Simulation summary

crystal & case & theory & remark & E$_{t}$ − E$_{V}$, vertical transition 0 → +1 [eV] & vertical charge transition level below the CBM, charge 0 to +1 [eV] \\
\hline
a-Si$_{2}$N$_{2}$O & sodium interstitial defect, mean over sites & HSE06 & this method missed its lab check in oxides; a learned potential made the glass; only 1 of 6 sites gave a value & -0.15 & 4.38 \\